Ba4Au3Br in Cmmm
functional: DFT-r2SCAN
interband ε2 (3 eV): 1.4
interband ε2 (5 eV): 5.4

GdAgO2 in P6_3/mmc, no. 194
functional: DFT-r2SCAN
field gradient Vzz (Ag): -20.9 ×10²¹ V/m²
field gradient's asymmetry (Ag): 0.00
field gradient Vzz (Gd): 24.5 ×10²¹ V/m²
field gradient's asymmetry (Gd): 0.00
quadrupole coupling size (Gd): 753 MHz
highest NQR line (Gd): 376 MHz